When RhLiRb2Br6(11-20) (space group P-3m1, #164) (10.9-Å-thick slab) is calculated with HSE06 hybrid DFT, the calculated smallest direct gap is 2.781 eV.
When Ga2AgAsSe2(100) (space group I-4m2, #119) (8.0-Å-thick slab) is calculated with HSE12, the calculated smallest direct gap is 0.672 eV.
We ran HSE06 hybrid DFT on Sr2SiF8(001) (space group C2/m, #12) (4.4-Å-thick slab) and found that its calculated smallest direct gap is 8.272 eV.
We ran HSEsol on a sheet of Pd2Se3 (space group Cmcm) (3 layers) and found that its calculated smallest direct gap is 1.159 eV.
We ran DFT (PBEsol) on Tl5Br4I(100) (space group C2/m, #12) (20.3-Å-thick slab) and found that its calculated smallest direct gap is 1.967 eV.
We ran HSE06 hybrid DFT on SnPb2SSe2 (space group Imm2, #44) and found that its calculated smallest direct gap is 0.326 eV.
When CdTlBr3(010) (space group Pnma, #62) (8.2-Å-thick slab) is calculated with HSE06 hybrid DFT (remark: doubtful: a label or description may not fit the structure that was computed), the calculated smallest direct gap is 4.602 eV.
We ran HSE06 hybrid DFT on the (100) surface of Ag2GeSTe2 (space group Cmc21) (19.5 Å film) and found that its calculated smallest direct gap is 1.028 eV.
When a (100)-oriented film of MgK2GeSe4 (film thickness ~12 Å, plane indexed on the ordered lattice, Te replacing the outermost Se atoms) is calculated with DFT (PBEsol), the calculated smallest direct gap is 1.639 eV.
When a sheet of Ge2Si10H3 (with F for the outermost H) is calculated with sX-LDA, the calculated smallest direct gap is 1.213 eV.
We ran HSE06 hybrid DFT on In2Ba3As4(110) (space group C2/m, #12) (12.5-Å-thick slab) and found that its calculated smallest direct gap is 1.293 eV.
When a (010) film of Ag2AlF5 (about 14 Å thick (on the ordered crystal's own axes), with Br for the outermost F) is calculated with HSEsol, the calculated smallest direct gap is 1.690 eV.
We ran HSE06 hybrid DFT on Ga3Cs2 (space group I4/mmm, #139) and found that its calculated smallest direct gap is 0.578 eV.
We ran sX-LDA on KGeF3 (space group P2_1/m, #11) and found that its calculated smallest direct gap is 4.878 eV.
We ran HISS on CuScOS(11-20) (space group R-3m, #166) (7.2-Å-thick slab) and found that its calculated smallest direct gap is 2.715 eV.
We ran HISS on InCdTlBr6(11-20) (space group P312, #149) (3.5-Å-thick slab) and found that its calculated smallest direct gap is 5.015 eV.